DFT results

r²SCAN+rVV10 shifted to the HSE06 gap run on K2Hg3Br8 (space group C2/m, no. 12) finished: refractive index at 589 nm in a direction 32° from the a axis = 1.84, n (E ∥ b, λ = 589 nm) = 1.92, refractive index at 46° from [001] at a wavelength of 589 nm = 2.10
r²SCAN shifted to the HSE06 gap run on Sr2MgNpO6 (space group P21/c) finished: n (E ∥ b, λ = 589 nm) = 1.99, refractive index at 15° from [001] at a wavelength of 589 nm = 1.99, refractive index at 589 nm in a direction 20° from the a axis = 2.01
r²SCAN+U+rVV10 shifted to the HSE06 gap run on Ni2CoCl6 (space group C2/m, no. 12) finished: refractive index at 589 nm in a direction 29° from the a axis = 1.90, refractive index at 44° from [001] at a wavelength of 589 nm = 1.97, n (E ∥ b, λ = 589 nm) = 1.98
r²SCAN shifted to the HSE06 gap run on LaYGa2O6 (space group Pmc2_1, no. 26) finished: n (E ∥ a, λ = 589 nm) = 2.04, n (E ∥ b, λ = 589 nm) = 2.06, refractive index at 589 nm for light polarized along c = 2.05
r²SCAN shifted to the HSE06 gap run on PbLu2F8 (space group C2/m, no. 12) finished: refractive index at 25° from [001] at a wavelength of 589 nm = 1.68, refractive index at 589 nm in a direction 14° from the a axis = 1.69, n (E ∥ b, λ = 589 nm) = 1.70
r²SCAN shifted to the HSE06 gap run on LiNbAs2O6 (space group C2, no. 5) finished: refractive index at 589 nm nearly normal to the ab plane = 1.97, n (E ∥ b, λ = 589 nm) = 2.00, refractive index at 589 nm in a direction 5° from the a axis = 2.21
r²SCAN+rVV10 shifted to the HSE06 gap run on C12H12CuN2O8 (space group P-1) finished: refractive index at 589 nm for light polarized at 35° to b = 1.45, refractive index at 27° from [001] at a wavelength of 589 nm = 1.82, refractive index at 589 nm in a direction 39° from the a axis = 1.87
r²SCAN+rVV10 shifted to the HSE06 gap run on Pr(NH2SO3)3·2H2O (space group P-1) finished: refractive index at 589 nm in a direction 31° from the a axis = 1.60, refractive index at 589 nm for light polarized at 50° to b = 1.62, refractive index at 17° from [001] at a wavelength of 589 nm = 1.63
r²SCAN shifted to the HSE06 gap run on Na2Ca2NpO6 (space group C2/m, no. 12) finished: index of refraction at 589 nm for light polarized perpendicular to the ab-plane = 1.76, n (E ∥ a, λ = 589 nm) = 1.85, n (E ∥ b, λ = 589 nm) = 1.89
r²SCAN+U shifted to the HSE06 gap run on LiInUBr6 (space group P-31c, no. 163) finished: ordinary refractive index at 589 nm = 2.03, refractive index at 589 nm for light polarized along c = 2.05
r²SCAN+U+rVV10 shifted to the HSE06 gap run on K3Mn2Br2Cl5 (space group I4/mmm) finished: ordinary refractive index at 589 nm = 1.74, refractive index at 589 nm for light polarized along c = 1.76
r²SCAN+rVV10 shifted to the HSE06 gap run on RbAgIBr6 (space group Imm2, no. 44) finished: n (E ∥ a, λ = 589 nm) = 1.71, n (E ∥ b, λ = 589 nm) = 2.86, refractive index at 589 nm for light polarized along c = 3.24
r²SCAN shifted to the HSE06 gap + SOC run on Ba2Bi2Si4O13 (space group C2/c, no. 15) finished: refractive index at 589 nm for light polarized almost perpendicular to the bc plane = 1.87, refractive index at 6° from [001] at a wavelength of 589 nm = 1.92, n (E ∥ b, λ = 589 nm) = 1.92
r²SCAN shifted to the HSE06 gap run on NaLi2(NH)(NH2) (space group Pm, no. 6) finished: refractive index at 589 nm in a direction 43° from the a axis = 1.73, n (E ∥ b, λ = 589 nm) = 1.76, refractive index at 31° from [001] at a wavelength of 589 nm = 1.81
r²SCAN shifted to the HSE06 gap run on La3MnAlS7 (space group P6_3, no. 173) finished: ordinary refractive index at 589 nm = 2.59, refractive index at 589 nm for light polarized along c = 2.58
r²SCAN+rVV10 shifted to the HSE06 gap run on MgSb2Se4 (space group Cmc2_1, no. 36) finished: n (E ∥ a, λ = 589 nm) = 4.44, n (E ∥ b, λ = 589 nm) = 3.91, refractive index at 589 nm for light polarized along c = 3.71
r²SCAN+rVV10 shifted to the HSE06 gap run on TlNpH2Cl8 (space group P-1) finished: refractive index at 589 nm for light polarized at 44° to b = 1.90, refractive index at 589 nm in a direction 39° from the a axis = 1.94, refractive index at 29° from [001] at a wavelength of 589 nm = 2.02
r²SCAN shifted to the HSE06 gap run on LiGaO2 (space group Pna21) finished: n (E ∥ a, λ = 589 nm) = 1.75, n (E ∥ b, λ = 589 nm) = 1.73, refractive index at 589 nm for light polarized along c = 1.75 [expt.: refractive index 1.7311 (single crystal, at 620 nm, least principal value), refractive index 1.72 (single crystal, at 2800 nm, greatest principal value, x and z indices not resolved)]
r²SCAN+rVV10 shifted to the HSE06 gap run on C6H2Cl4InN2S4 (space group Cmcm, no. 63) finished: n (E ∥ a, λ = 589 nm) = 2.79, n (E ∥ b, λ = 589 nm) = 1.62, refractive index at 589 nm for light polarized along c = 1.57
r²SCAN+U shifted to the HSE06 gap run on V4O7F5 (space group P1) finished: refractive index at 589 nm in a direction 23° from the a axis = 2.17, refractive index at 27° from [001] at a wavelength of 589 nm = 2.20, refractive index at 589 nm for light polarized at 19° to b = 2.41
r²SCAN+rVV10 shifted to the HSE06 gap run on C10H10FNO3S (space group P-1) finished: refractive index at 589 nm for light polarized at 41° to b = 1.58, refractive index at 52° from [001] at a wavelength of 589 nm = 1.91, refractive index at 589 nm in a direction 7° from the a axis = 2.02
r²SCAN+rVV10 shifted to the HSE06 gap run on CuC10N2H8Br4 (space group P-1, no. 2) finished: refractive index at 589 nm for light polarized at 32° to b = 1.80, refractive index at 30° from [001] at a wavelength of 589 nm = 1.90, refractive index at 589 nm in a direction 41° from the a axis = 2.03
r²SCAN+rVV10 shifted to the HSE06 gap run on Sr3Te2S (space group I4/mmm, no. 139) finished: ordinary refractive index at 589 nm = 2.41, refractive index at 589 nm for light polarized along c = 2.40
r²SCAN shifted to the HSE06 gap run on PdSb2O6 (space group P-31m, no. 162) finished: ordinary refractive index at 589 nm = 2.24, refractive index at 589 nm for light polarized along c = 2.25